| compound | symmetry | method | volume [Å³ per atom] |
|---|---|---|---|
| Mg2SbN3 | C2/m | DFT-r2SCAN | 10.7 |
| CsAlO(TeO₃) | Cmc2₁, #36 | DFT-r2SCAN | 18.6 |